Calculated properties

compound  symmetry  functional  density of states within about 0.2 eV of the Fermi level [states/eV per atom]
Ti3Ta2Pt4Cu  P4mm, no. 99  r2SCAN meta-GGA  0.892